Q: What does r²SCAN give for the (001) Zr12P13Se11 surface in Pmm2, No. 25?
A: The surface energy is 0.07 J/m².

Q: What does r²SCAN+rVV10 give for Pt7Y6Ca4Si3 in Amm2, No. 38?
A: The volume is 22.2 Å³ per atom.

Task: estimate the r²SCAN result for ZrGeSb in P4/nmm, No. 129.
Answer: net moment 0.00 μB per atom

Task: estimate the r²SCAN result for CO2 in I-42d.
Answer: density 3.22 g/cm³, energy above competing phases 412 meV/atom and cohesive energy 5.38 eV/atom
Experimentally, CO2 (solid, Pa-3) has a density of 1.53 g/cm³ (194 K).

Q: What does r²SCAN+rVV10, harmonic give for ScBa3Te2Se3 in P63/mcm, No. 193?
A: The lowest optical phonon at Γ (negative if imaginary) by r2SCAN is 52 cm⁻¹, the highest phonon at Γ without the LO shift by r2SCAN is 297 cm⁻¹, the lowest phonon among the waves that double the cell (negative if imaginary) by r2SCAN is 25 cm⁻¹ and the top of the phonon spectrum by r2SCAN is 297 cm⁻¹.

Task: estimate the HSE06 result for HgBiO2Cl in R-3m, No. 166.
Answer: computed band gap 3.13 eV

Q: What does the study of a defect (r²SCAN+rVV10, against HSE06's band edges) give for P substituting for S in AlZn2CuS4 in Pnma, No. 62?
A: The defect's formation energy in mid-gap, under the growth that favours it is 0.81 eV, the peak energy of the acceptor's emission is 2.02 eV and the defect's classical barrier to capture is 5.85 eV.

Task: estimate the PBEsol result for AlN: AlN with 5 N added, in charge state +2, structure 29309c.
Answer: energy from the start 5.65 eV

Q: What does PBEsol give for InPt2La2Ge3 in Immm, No. 71?
A: The volume is 21.1 Å³ per atom.

Q: What does r²SCAN+rVV10 give for tetragonal Mo5Si3 in I4/mcm, No. 140?
A: The energy of formation is -0.41 eV per atom.
Experimentally, it has a formation enthalpy of -285 kJ/mol (298 K).

Q: What does HSE06 give for KHF2 in Pa-3, No. 205?
A: The computed least direct gap is 9.17 eV.

Q: What does r²SCAN give for NbVIn2C in R3m?
A: The density is 7.71 g/cm³, the energy above competing phases is 29 meV/atom, the cohesive energy is 5.06 eV/atom and the states at Fermi level is 0.46 per eV per atom.

Task: estimate the PBEsol result for SiC: 4H-SiC with 2 O and 1 H added, structure 88e129.
Answer: energy from the start -0.42 eV

Task: estimate the r²SCAN result for beta-VO5P in Pnma, No. 62.
Answer: electron self-trapping energy 0.51 eV, depth of the self-trapped electron's level 1.20 eV and depth of the level of an electron self-trapped on V 1.20 eV

Task: estimate the r²SCAN result for GaLaSb2 in C2221, No. 20.
Answer: density 6.71 g/cm³, energy above competing phases 65 meV/atom, cohesive energy 3.78 eV/atom and states at Fermi level 0.23 per eV per atom

Task: estimate the r²SCAN+rVV10 result for Cu2SrSi in P63/mmc, No. 194.
Answer: density 5.23 g/cm³, cohesive energy 4.07 eV/atom and states at Fermi level 0.34 per eV per atom